Simulation summary

HSE06 on r2SCAN+rVV10 geometries predicts that a polar o-phase (Pca21) HfO2 (011) film with 8 layers of metal ions and vacuum on both sides (polar c axis, +1.5% in-plane biaxial strain, unpassivated) (remark: not checked against measurements) has a parent-crystal energy at the film's strain, referenced to the bulk monoclinic P21/c phase at zero strain of 87.7 meV per cation.